Simulation summary

zincblende CdTe, substitutional Ti impurity at the Cd site, most favourable atomic arrangement for each defect charge / r2SCAN (remark: not checked against measurements) / one third of the trace of the isotropic elastic dipole tensor, Tr(P)/3, in the 0 charge state (positive if the defect expands the lattice): -0.6 eV
zinc-blende GaP in F-43m, As on Ga's site, in its lowest form at each charge / HSE06 (remark: not checked against measurements) / one third of the trace of the isotropic elastic dipole tensor, Tr(P)/3, in the 0 charge state (positive if the defect expands the lattice): 4.9 eV
zincblende InP, Hf interstitial, lowest-energy state along the hop path / PBEsol (remark: the same calculation in r2SCAN missed its lab check) / diagonal component of the isotropic elastic dipole tensor, P11 = P22 = P33 (charge state +4, EF at VBM, positive for lattice expansion): 15.3 eV
zincblende Si0.5Ge0.5, substitutional Tc impurity at the Si site, ordered phase of the alloy, minimum-energy defect configuration at each q / r2SCAN (remark: not checked against measurements) / diagonal component of the isotropic elastic dipole tensor, P11 = P22 = P33 (charge state -1, EF at VBM, positive for lattice expansion): 0.9 eV
bcc Ta, substitutional Y impurity / r2SCAN (remark: the same calculation in PBEsol missed its lab check) / principal value of the isotropic elastic dipole tensor, P (positive = expansive): 10.6 eV
B3 AlAs, Zn interstitial, lowest-energy state along the hop path / PBEsol (remark: not checked against measurements) / diagonal component of the isotropic elastic dipole tensor, P11 = P22 = P33 (charge state +2, EF at VBM, positive for lattice expansion): 5.7 eV
cubic diamond (C), substitutional Fe impurity, most favourable atomic arrangement for each defect charge / DD-r2SCAN / one third of the trace of the isotropic elastic dipole tensor, Tr(P)/3, in the 0 charge state (positive if the defect expands the lattice): 22.9 eV
cubic BAs in #216, Be interstitial, lowest-energy state along the hop path / PBEsol (remark: not checked against measurements) / diagonal component of the isotropic elastic dipole tensor, P11 = P22 = P33 (charge state +2, EF at VBM, positive for lattice expansion): 6.2 eV